{"formula": "cubic diamond (carbon)", "case": "Ge–vacancy pair (GeC–VC), charge +1, spin 1/2, about C2h symmetry, nucleus: Ge with 6 C at 2.02 to 2.04 Å, part of the defect, 2.02 Å from the atom with the most spin", "xc": "DD-PBE0 on HSE06 geometries", "net spin on the atom (in its Voronoi cell) [electrons]": -0.006}
{"formula": "monoclinic hafnium(IV) oxide", "case": "In–N defect pair (InHf–NO), charge -1, spin 1/2, on the O site with 3 Hf at a mean 2.08 Å, about C1 symmetry, nucleus: Hf with 6 O at 2.04 to 2.23 Å and 1 N at 2.10 Å, 2.1 Å from the atom with the most spin", "xc": "DD-PBE0 on HSE06 geometries", "remark": "this charge is never the stable one", "net spin on the atom (in its Voronoi cell) [electrons]": 0.001}